formula & symmetry & system & method & remark & result \\
\hline
amorphous Al2O3 surface bearing 7.2 OH groups per nm² & - & reaction InCp → In* + C5H5* (InCp = (cyclopentadienyl)indium), 1.11 nm² supercell, gas pressure 10 Pa & transition-state theory on optB88-vdW//r2SCAN+rVV10 & r2SCAN+rVV10 missed its lab check on sticking probabilities; a higher saddle may lie on the way; one patch of a glass that a learned potential made; other bonds change too; the adsorbed molecule has a nearly broken bond; the product can fall back, so it assumes a further step that takes 1 s; the slab has a lower form; with estimated vibrations & log10 of the site-normalized net reaction rate in s⁻¹ at 150 °C, with competing channels neglected -11.4; log10 of the site-normalized net reaction rate in s⁻¹ at 250 °C, with competing channels neglected -11.6; log10 of the site-normalized net reaction rate in s⁻¹ at 350 °C, with competing channels neglected -11.7; log10 of the site-normalized net reaction rate in s⁻¹ at 450 °C, with competing channels neglected -11.9 \\
amorphous InGaZnO4 bearing 6.9 OH groups per square nanometer & - & Zn atom (in C2H5Zn; bonded to C, and to 2 O of the surface) of the adsorbed product of the step O-H* + ZnEt2 → O-ZnEt* + C2H6, adsorbed at an areal density of 0.86/nm² & r2SCAN+rVV10 & one small patch, and a learned potential made the glass; the surface is metastable, as it has a lower form; the product may have lower forms & bonded Zn–C distance 1.93 Å; length of the shortest bond from zinc to surface oxygen 1.87 Å; longest Zn–O bond length to the surface 2.12 Å; height z (z = 0 at the top heavy atom of the adsorbate-free surface) 1.0 Å \\
clean Si(111)-2×2 with adatoms & - & reaction SiH3Cl(g) → SiH2Cl* + H* (dissociative adsorption; SiH2Cl goes to the Si rest atom and H to the Si adatom) at an adatom and the nearest rest atom (bare Si and bare Si), simulation cell of area 1.54 nm² & RPBE//r2SCAN+rVV10 & r2SCAN+rVV10 missed its lab check on barriers & ΔE‡ relative to the adsorbed reactants 0.66 eV; barrier height measured from the separated reactants 0.82 eV; Ea,rev 2.11 eV; overall reaction barrier, taken as the largest uphill energy difference from any earlier to any later state 0.82 eV \\
attack of aqueous F⁻, accompanied by NH4⁺, on SiO2 (modeled by the Si(OSiH3)F2-OSiH3 cluster) with rupture of the Si–O bond & - & 1 M pre-complexed etchant, +3 explicit H2O, associative route, alternative to the lowest route found & ωB97M-V/SMD//B3LYP-D4 & this method missed its lab check & Gibbs energy of activation at 25 °C taken as the largest increase from the reactants or any preceding minimum 54.2 kJ mol⁻¹ \\
4H-SiC & P63mc & interstitial C, net spin 1 μB at charge -1 and 0 μB at charge -2 & HSE06 + one-dimensional multiphonon theory & such values missed their lab check badly, and real capture can be far faster & electron trapping cross-section at 300 K, direct multiphonon mechanism, trap charge -1 before capture 1.3e-16 cm²; electron trapping cross-section at 150 K, direct multiphonon mechanism, trap charge -1 before capture 3.9e-17 cm²; electron trapping cross-section at 450 K, direct multiphonon mechanism, trap charge -1 before capture 2e-16 cm²; direct multiphonon rate coefficient for electron capture at T = 300 K into the defect with initial charge q = -1 2.5e-09 cm³/s; activation energy of the electron capture cross-section near 300 K, charge state -1 0.03 eV \\
quartz (SiO2) & P3_221, trigonal & (F_O–H_i) defect complex, charge -1, spin 1/2, about C1 symmetry, nucleus: O with 2 Si at 1.61 to 1.65 Å, 1.65 Å from the atom with the most spin & HSE06 hybrid DFT & this charge is never the stable one & p-orbital spin population in the atom's PAW sphere 0.009 electrons \\
gaseous CHF2Br & - & name: bromodifluoromethane & binary-encounter-Bethe (BEB) theory on Hartree-Fock orbitals with an ωB97M-V threshold & not checked against measurements & maximum total EI cross section 7.41 Å²; electron energy E_max at peak ionization cross section 86 eV \\
e + SbHF → H + SbF+ + 2e (dissociative ionization, gas phase) & - & - & B2GP-PLYP-D3(BJ)//ωB97X-D3(BJ) & not checked against measurements & Eth (thermochemical, 0 K) 11.04 eV \\
bare W(110) versus amorphous Si3N4 with 4.3 NH2 and 4.3 NH per nm² & - & initial uptake of bis(cyclopentadienyl)dimethylhafnium with no inhibitor, precursor at 10 Pa & transition-state theory on r2SCAN+rVV10 (no better than guessing on published processes) & this method missed its lab check on sticking probabilities; first steps on ideal surfaces, not a film's selectivity; one patch of a glass that a learned potential made; the slab has a lower form; this approach missed its lab check on selectivity; uptake on W(110) may be too high & lg of the substrate-to-substrate uptake rate ratio, W(110) divided by Si3N4, T = 150 °C 8.1; lg of the substrate-to-substrate uptake rate ratio, W(110) divided by Si3N4, T = 250 °C 7.9; lg of the substrate-to-substrate uptake rate ratio, W(110) divided by Si3N4, T = 350 °C 7.7 \\
the reaction HCOOH* → COOH* + H* on Ru(0001) precovered with 1.9 (EtCp) per nm² & - & 1.59 nm² cell & harmonic transition-state theory on optB88-vdW//rev-vdW-DF2 & the same calculation in rev-vdW-DF2 missed its lab check on clean surfaces' barriers; any barrier to entering the layer is left out & log10 of the unblocked reaction probability per gas-surface encounter at 300 °C (no blocking by the layer) -0.3 \\
V_O–N complex near the a-SiO2/a-InGaZnO4 interface, model 2 & - & at a depth of 0.5 Å in amorphous SiO2 from interface 2 & HSE06 hybrid DFT & one site in one model; not checked against measurements & Eb(N) at constant q = +1 (vs. free N atom, Eb > 0 means bound) 4.52 eV \\
P42/nmc tetragonal modification of HfO2 & - & epitaxial constraint: polar phase (111), biaxial strain -1%, orientation chosen by lowest energy for this phase & HSE06 on r2SCAN+rVV10 geometries & the same calculation in r2SCAN+rVV10 missed its lab check & energy relative to the polar orthorhombic Pca2_1 film 69.6 meV per formula unit \\
ScF3(100) at its sixfold site & - & reaction Sc* + 3 F* + Al(CH3)3(g) → Sc vacancy + ScF2(CH3)(g) + AlF(CH3)2(g) at a top Sc atom (originally bonded to 6 F), 1.62 nm² cell & r2SCAN+rVV10 & this method missed its lab check on which materials etch; includes a rearrangement of the surface; the vacancy's form may be peculiar to r2SCAN+rVV10 & overall reaction energy per atom removed 5.06 eV \\
interstitial H at the coincidence interface of Si-terminated CoSi2(111) with β-Si3N4(0001) & - & 1 solute per 0.49 nm², 4:1 surface unit cell match, twist angle 0°, Si3N4 strain -1.2% and -1.2% & r2SCAN meta-GGA & not checked against measurements; an idealized interface, with no sites tried inside the Si3N4; may not be fully relaxed; the fracture surfaces are metastable; includes a transfer of charge that parted faces wouldn't have & EFS^seg, bulk CoSi2 interstitial site to Si3N4 fracture surface (negative if bound) -1.95 eV \\
gas-phase dissociative ionization e⁻ + SeMe → Se + CH3⁺ + 2 e⁻ & - & - & CCSD(T)//ωB97X-D3(BJ) & not checked against measurements & Eth (thermochemical, 0 K) 12.42 eV \\
polar orthorhombic (Pca21) ZrO2 with Ge on 6.25% of the cation sites & - & (111) thin film, in-plane biaxial strain 0%, one Zr30Ge2O64 quasirandom supercell, homogeneous ferroelectric switching along the polar/spacer layer-exchange path & r2SCAN+rVV10 & this method missed its lab check; real films switch at far lower fields & intrinsic coercive field from the maximum slope of the switching path, forward 6.0 MV/cm; intrinsic coercive field for backward switching, from the steepest slope of the energy path 6.0 MV/cm \\
gaseous NiCpH & - & name: (cyclopentadienyl)hydridonickel & ωB97M-V//ωB97X-D3(BJ) & - & multiplicity of the most stable spin state 3 \\
halite-type Al0.75Sc0.25N with indium replacing 8.33% of the host cations & - & zero stress, one Al32Sc12In4N48 special quasirandom structure (SQS) & HSE06 on r2SCAN+rVV10 geometries & this method missed its lab check & calculated electronic band gap (counting any defect levels) 3.14 eV \\
SrAuIn & Pnma, orthorhombic & structure optimized with r2SCAN, axes chosen so that c > a > b & DFT (PBEsol) & - & (ρ₀λ)_a, constant mean free path 32.2 ×10⁻¹⁶ Ω m²; ρ₀λ product along b (constant mean free path approximation) 21.6 ×10⁻¹⁶ Ω m²; ρλ along the c axis at constant λ 22.7 ×10⁻¹⁶ Ω m²; ρ×λ figure of merit (constant mean free path, from the isotropic average of the conductivity tensor) 24.7 ×10⁻¹⁶ Ω m² \\
the gas-phase reaction SiEt4 + HF → SiEt3F + C2H6 & - & - & transition-state theory on PBE0-D3(BJ) & not checked against measurements; the barrier from the reactants' complex may be much higher & log10(k_obs/s⁻¹) under pseudo-first-order conditions, 100 Pa co-reactant, 200 °C -12.9; log10(k_obs/s⁻¹) under pseudo-first-order conditions, 100 Pa co-reactant, 300 °C -10.1; log10(k_obs/s⁻¹) under pseudo-first-order conditions, 100 Pa co-reactant, 400 °C -8.2 \\
bare Ir(111) & - & C atom (bonded to O and 2 C, and to Ir of the surface; C-O 1.39 Å, C-C 1.49 to 1.53 Å, C-surface Ir 2.15 Å) of intact adsorbed hexafluoroacetylacetone (enol), coverage 0.98 per nm² & RPBE ΔSCF on r2SCAN+rVV10 geometries & its lab check passed, but had no case like this & EB(C 1s) (EF = 0, calibrated to one experimental line) 285.38 eV \\
NiSi2 & - & A step (close-packed, with a square microfacet) on the (111) surface, fluorite structure, unreconstructed, terrace ending in a whole Si-Ni-Si layer, one layer high, from the vicinal (113) surface with terraces 5.5 Å wide, third lowest-energy edge termination in PBEsol at midway chemical potentials, whose least coordinated atom is Ni with 4 neighbours, with 1 fewer Si atom per period than the crystal and its terraces would have & RPBE on rescaled PBEsol geometries & such dipoles came out smaller than the few measured ones & step dipole per period along the edge (positive values lower the work function) 0.144 D \\
an isolated pair of neutral Cl and La atoms & - & lowest electronic state found, the interaction energy over the bare nuclei's repulsion & scalar-relativistic r2SCAN & not checked against measurements & screening function of the repulsive pair potential at 0.6 Å 0.0405; screening function of the repulsive pair potential at 0.7 Å 0.0285; screening function of the repulsive pair potential at 0.8 Å 0.0210; screening function of the repulsive pair potential at 0.9 Å 0.0158 \\
the reaction Si3H8* + Cl* → SiH3SiH2SiH2* + HCl* on Si-terminated MnP-type RhSi(011) (axes b < a < c) & - & - & harmonic transition-state theory on rev-vdW-DF2 & this method missed its lab check on barriers; only an estimate, as no saddle converged & log10 k_fwd (s⁻¹ per site, unit coverages) at 200 °C 1.6; log10 k_fwd (s⁻¹ per site, unit coverages) at 300 °C 3.8; log10 k_fwd (s⁻¹ per site, unit coverages) at 400 °C 5.4; log10 of the reverse reaction rate per site in s⁻¹ at unit coverages and 300 °C 4.1 \\